Calculated properties

Within r2SCAN, intermetallic AuBe2 (Fd-3m) is found to have a density of 10.86 g/cm³, an energy above competing phases of 9 meV/atom, a cohesive energy of 3.79 eV/atom and a states at Fermi level of 0.12 per eV per atom.
Within r2SCAN, LaCuSe2 (lanthanum copper selenide) (P21/c) is found to have a lattice thermal conductivity in its best direction at 300 K by the Boltzmann equation in r2SCAN of 1.40 W/(m K).